Computed values

When the aqueous cleavage of the Si-O bond of SiH2(GeH3)-OH (a cluster model of SiGe) by F⁻ (3 further explicit waters, etchant at 1 mol/L, associative path) is calculated with LC-ωPBE-D3(BJ)/SMD//B3LYP-D4 (remark: this method missed its lab check; the change with temperature is unreliable; rough, as its top isn't a saddle), the log10 of the Eyring rate constant per bond (s⁻¹) at 80 °C and 1 M etchant is -1.5.
When the aqueous oxidation of the Si-H bond of SiF3-H by peracetic acid with HF (microsolvated by 3 additional waters, 1 M etchant with its components preassociated, oxidation via a stepwise route) is calculated with PBE0-D3(BJ)/SMD//B3LYP-D4 (remark: this method missed its lab check; the change with temperature is unreliable), the log10 of the per-bond transition state theory rate in s⁻¹ at 80 °C with 1 M preformed etchant complex is 1.3.
We ran ωB97M-V/C-PCM//B3LYP-D4 on the aqueous cleavage of the Si-O bond of Si(OH)2F-OSi(OH)3 (a cluster model of SiO2) by water (6 further explicit waters, in pure water, associative path) (remark: this method missed its lab check; the change with temperature is unreliable) and found that its log10 of the Eyring rate constant per bond (s⁻¹) in pure water at 80 °C is 4.2 and its log10 of the Eyring rate constant per bond (s⁻¹) in pure water at 160 °C is 3.6.
We ran ωB97M-V/C-PCM//B3LYP-D4 on the Ge-Se bond-breaking step in wet etching of GeSe (modeled by the GeH2(OH)-SeGeH3 cluster) by liquid water (extra explicit H2O: 3, medium: pure water, mechanism: direct with no adduct) (remark: this method missed its lab check; the change with temperature is unreliable) and found that its log10 of the Eyring rate constant per bond (s⁻¹) in pure water at 80 °C is -0.4 and its log10 of the Eyring rate constant per bond (s⁻¹) in pure water at 160 °C is 0.4.
When the wet-etch step in which water, helped by H3PO4, breaks the Si-Si bond of SiHF-Si on an edge of a ten-atom silicon cluster terminated by H (cluster model of the (100) Si face) (3 additional explicit water molecules, 1 M etchant, associative mechanism) is calculated with r²SCAN-D4/SMD//B3LYP-D4 (remark: this method missed its lab check; the change with temperature is unreliable), the log10 of the Eyring rate constant per bond (s⁻¹) at 80 °C and 1 M etchant is -0.9 and the log10 of the Eyring rate constant per bond (s⁻¹) at 160 °C and 1 M etchant is -0.3.
We ran PBE0-D3(BJ)/SMD//B3LYP-D4 on Si nitride Si-N bond cleavage by H2F3⁻ (Si(NH2)2(OH)-N(SiH3)2 cluster, aqueous phase) (3 additional explicit water molecules, 1 M etchant, associative mechanism) (remark: this method missed its lab check; the change with temperature is unreliable; probably overstates the barrier, as another protonated group would leave first; ωB97M-V's Si-N barriers are far below those from measured etch rates) and found that its log10 of the Eyring rate constant per bond (s⁻¹) at 80 °C and 1 M etchant is 1.4.
We ran PBE0-D3(BJ)/SMD//B3LYP-D4 on water-induced Si-O bond cleavage of the Si(C6H5)(OH)2-OSiH3 cluster (low-k film or silane monolayer model) in aqueous solution (microsolvated by 3 additional waters, in pure water, associative channel) (remark: this method missed its lab check; the change with temperature is unreliable) and found that its log10 of the Eyring rate constant per bond (s⁻¹) in pure water at 80 °C is -1.0 and its log10 of the Eyring rate constant per bond (s⁻¹) in pure water at 160 °C is -0.1.
When the aqueous cleavage of the Si-O bond of SiF3-OSiH3 (a cluster model of SiO2) by HF (4 further explicit waters, etchant at 1 mol/L, associative path) is calculated with r²SCAN-D4/SMD//B3LYP-D4 (remark: this method missed its lab check; the change with temperature is unreliable), the log10 of the Eyring rate constant per bond (s⁻¹) at 80 °C and 1 M etchant is 8.3.
When the bond-cleaving attack of F⁻ in water on the Ge–N bond of GeF3-NH2 (a model cluster for an oxidized Ge nitride surface) (3 additional explicit water molecules, 1 M etchant, associative mechanism) is calculated with DLPNO-CCSD(T)/CBS//B3LYP-D4 plus ωB97M-V/SMD solvation (remark: this method missed its lab check; the change with temperature is unreliable), the log10 of the Eyring rate constant per bond (s⁻¹) at 80 °C and 1 M etchant is 3.2.
When the aqueous cleavage of the Ga-O bond of Ga(OH)2(H2O)-OZn(OH)(H2O)2 (a cluster model of an oxide of In, Ga, Zn or Sn, such as IGZO or ITO) by H2O2 (keeping its O-O bond) (with 3 extra explicit water molecules and 1 M etchant, route where the new group first attaches to the metal) is calculated with LC-ωPBE-D3(BJ)/SMD//B3LYP-D4 (remark: this method missed its lab check; the metal has fewer neighbors than in many solids, so may react far more easily than its film; the metal may hold too few waters; ωB97M-V's barriers on metals are below measured ones; forms with a further bridge, which can be much lower, were left out), the log10 of the Eyring rate constant per bond (s⁻¹) at 25 °C and 1 M etchant is 4.7.
When the Si(NH2)(OH)2-NH2 + NH4⁺/HF2⁻ reaction in water (Si–N cleavage, silicon nitride cluster model) (3 additional explicit water molecules, 1 M preassociated etchant, associative pathway) is calculated with r²SCAN-D4/SMD//B3LYP-D4 (remark: this method missed its lab check; the change with temperature is unreliable; ωB97M-V's Si-N barriers are far below those from measured etch rates), the log10 of the per-bond transition state theory rate in s⁻¹ at 80 °C with 1 M preformed etchant complex is 9.5.
We ran PBE0-D3(BJ)/SMD//B3LYP-D4 on Si–Si bond scission by OH⁻ in water for the silicon model cluster Si(SiH3)(OH)2–SiH3 (1 further explicit water, etchant at 1 mol/L, associative path) (remark: this method missed its lab check; the change with temperature is unreliable; with so few waters the barrier may be far off) and found that its log10 of the Eyring rate constant per bond (s⁻¹) at 80 °C and 1 M etchant is 5.8.
When the HF2⁻-induced splitting of the Si–Si linkage in SiHF2-SiH3 (a molecular model of silicon) in water with NH4⁺ present (3 additional explicit water molecules, 1 M preassociated etchant, associative pathway) is calculated with DLPNO-CCSD(T)/CBS//B3LYP-D4 plus ωB97M-V/SMD solvation (remark: this method missed its lab check; the change with temperature is unreliable), the log10 of the per-bond transition state theory rate in s⁻¹ at 80 °C with 1 M preformed etchant complex is 0.3.
When Si-Ge bond oxidation of the SiGe model cluster Si(OH)3-GeH3 by aqueous peroxyacetic acid/HF (microsolvated by 3 additional waters, 1 M etchant with its components preassociated, oxidation via a stepwise route) is calculated with LC-ωPBE-D3(BJ)/SMD//B3LYP-D4 (remark: this method missed its lab check; the change with temperature is unreliable; ωB97M-V's barriers for Ge and SiGe are far above those from measured etch rates), the log10 of the per-bond transition state theory rate in s⁻¹ at 80 °C with 1 M preformed etchant complex is -3.7.
When the aqueous cleavage of the Si-O bond of Si(OH)3-OTi(OH)3 (a cluster model of a silicate of Ti) by water (3 further explicit waters, in pure water, associative path) is calculated with ωB97M-V/C-PCM//B3LYP-D4 (remark: this method missed its lab check; the metal has fewer neighbors than in many solids, so may react far more easily than its film; the metal may hold too few waters; forms with a further bridge, which can be much lower, were left out), the log10 of the Eyring rate constant per bond (s⁻¹) in pure water at 25 °C is 0.5.
We ran LC-ωPBE-D3(BJ)/SMD//B3LYP-D4 on the aqueous cleavage of the Si-O bond of Si(OSiH3)2(SiH3)-OSiH3 (a cluster model of silicon's native oxide) by H3PO4 (3 additional explicit water molecules, 1 M etchant, associative mechanism) (remark: this method missed its lab check; the change with temperature is unreliable) and found that its log10 of the Eyring rate constant per bond (s⁻¹) at 80 °C and 1 M etchant is 0.0 and its log10 of the Eyring rate constant per bond (s⁻¹) at 160 °C and 1 M etchant is 0.1.
We ran LC-ωPBE-D3(BJ)/SMD//B3LYP-D4 on the aqueous cleavage of the Si-N bond of Si(NHSiH3)(OH)2-NHSiH3 (a cluster model of silicon nitride) by H3PO4 with H3O⁺ (3 further explicit waters, etchant at 1 mol/L, its parts already together, associative path) (remark: this method missed its lab check; the change with temperature is unreliable; ωB97M-V's Si-N barriers are far below those from measured etch rates) and found that its log10 of the per-bond transition state theory rate in s⁻¹ at 80 °C with 1 M preformed etchant complex is 7.1 and its log10 of the per-bond transition state theory rate in s⁻¹ at 160 °C with 1 M preformed etchant complex is 6.1.
When the aqueous cleavage of the Si-Si bond of SiH2(SiH3)-SiH3 (a cluster model of silicon) by water (1 further explicit water, in pure water, direct path with no adduct) is calculated with r²SCAN-D4/SMD//B3LYP-D4 (remark: this method missed its lab check; the change with temperature is unreliable), the log10 of the Eyring rate constant per bond (s⁻¹) in pure water at 80 °C is -11.0 and the log10 of the Eyring rate constant per bond (s⁻¹) in pure water at 160 °C is -7.8.
When the aqueous cleavage of the In-O bond of In(OH)2(H2O)-OSn(OH)3 (a cluster model of an oxide of In, Ga, Zn or Sn, such as IGZO or ITO) by F⁻ (3 further explicit waters, etchant at 1 mol/L, a path on which the metal first binds the new group) is calculated with r²SCAN-D4/SMD//B3LYP-D4 (remark: this method missed its lab check; the change with temperature is unreliable; the metal has fewer neighbors than in many solids, so may react far more easily than its film; the metal may hold too few waters; ωB97M-V's barriers on metals are below measured ones; forms with a further bridge, which can be much lower, were left out), the log10 of the Eyring rate constant per bond (s⁻¹) at 80 °C and 1 M etchant is 7.0.
When F⁻-induced Si–O bond scission of Si(OH)3-OH in water (1 further explicit water, etchant at 1 mol/L, associative path) is calculated with ωB97M-V/C-PCM//B3LYP-D4 (remark: this method missed its lab check; the change with temperature is unreliable; with so few waters the barrier may be far off), the log10 of the Eyring rate constant per bond (s⁻¹) at 80 °C and 1 M etchant is 4.2.
When the aqueous cleavage of the Si-O bond of Si(C(CH3)3)(CH3)2-OSiH3 (a cluster model of a silylated oxide or low-k film) by HF (reactants plus 3 explicit H2O, etchant conc. 1 M, direct non-adduct route) is calculated with PBE0-D3(BJ)/SMD//B3LYP-D4 (remark: this method missed its lab check; the change with temperature is unreliable), the log10 of the Eyring rate constant per bond (s⁻¹) at 80 °C and 1 M etchant is -7.1.
When aqueous-phase B–N bond cleavage of B(NH2)(OH)–NHB(NH2)2 by HF assisted by H3O⁺ (cluster model of boron nitride) (3 additional explicit water molecules, 1 M preassociated etchant, associative pathway) is calculated with ωB97M-V/C-PCM//B3LYP-D4 (remark: this method missed its lab check; the change with temperature is unreliable; probably overstates the barrier, as another protonated group would leave first; rough, as its top isn't a saddle), the log10 of the per-bond transition state theory rate in s⁻¹ at 80 °C with 1 M preformed etchant complex is 3.2.
When wet-chemical Si-H bond oxidation by aqueous PAA (peracetic acid) in a Si(SiH3)3-H cluster representing silicon (oxidation in a single elementary step, 1 molar etchant, 3 more waters included explicitly) is calculated with DLPNO-CCSD(T)/CBS//B3LYP-D4 plus ωB97M-V/SMD solvation (remark: this method missed its lab check; the change with temperature is unreliable; another saddle is lower in this method), the log10 of the Eyring rate constant per bond (s⁻¹) at 80 °C and 1 M etchant is -9.5.
When the silicon nitride wet-etch step in which two HF molecules cleave the Si-N bond of the model cluster Si(OH)2F-NHSiH3 in water (3 additional explicit water molecules, 1 M preassociated etchant, associative pathway) is calculated with r²SCAN-D4/SMD//B3LYP-D4 (remark: this method missed its lab check; the change with temperature is unreliable; ωB97M-V's Si-N barriers are far below those from measured etch rates), the log10 of the per-bond transition state theory rate in s⁻¹ at 80 °C with 1 M preformed etchant complex is 5.7.